Simulation summary

1. rhombohedral V2WHf2C5 (vanadium tungsten hafnium carbide) [R-3m]: MACE-MPA-0 (machine-learned potential) ΔH_f -0.5 eV atom⁻¹
2. orthorhombic GeSi5C2 [Pmm2], under biaxial strain of -0.5% in the (001) plane: PBE atomic volume 15 A^3/atom
3. monoclinic Ti2TaVGe2Si6 [C2], uniaxial [010] strain of -2%: PBEsol atomic volume 14 A^3/atom
4. rhombohedral scandium aluminate [R32], (10-10) in-plane biaxial strain of +1.5%, no out-of-plane cell relaxation: LDA energy difference ΔE with respect to the unstrained lattice 6.701 meV/atom, half-trace of the in-plane stress tensor (compression negative) 7.087 GPa